| compound | symmetry | case | method | remark | result |
|---|---|---|---|---|---|
| X2-yttrium monosilicate | - | +2% biaxial strain in the (001) plane | DFT-r2SCAN | - | longest Y bond length in the first coordination shell 2.594 Å; strain perpendicular to the (001) plane -1.269 % |
| Al6Zn6ScY2 | Fmmm, orthorhombic | +2.4% uniaxial strain along [001] | DFT-r2SCAN | - | longest Y bond length in the first coordination shell 3.400 Å; mean transverse normal strain -0.618 % |
| Sn4Mn4YLa2 | Immm, orthorhombic | at 4 GPa | DFT-r2SCAN | not the ground state | longest Y bond length in the first coordination shell 3.197 Å; relative volume variation -5.497 % |
| Zn3Ni2CoIr3Y6 | Imm2, orthorhombic | - | DFT-r2SCAN | - | longest Y bond length in the first coordination shell 3.581 Å |
| ScYN2 | C2/m, monoclinic | -1.5% uniaxial strain along [010] | DFT-r2SCAN | - | longest Y bond length in the first coordination shell 2.426 Å; mean transverse normal strain 0.295 % |
| Y4SiO8 | C2/m, monoclinic | at 3 GPa | DFT-r2SCAN | - | longest Y bond length in the first coordination shell 2.500 Å; relative volume variation -1.962 % |
| BiYSr2O2Te3 | Cm, monoclinic | +2.4% biaxial strain in the (001) plane | DFT-HSE06 | - | longest Y bond length in the first coordination shell 2.035 Å; strain perpendicular to the (001) plane -1.141 % |
| Sn2Y | Cmcm, orthorhombic | - | DFT-r2SCAN | - | longest Y bond length in the first coordination shell 3.468 Å |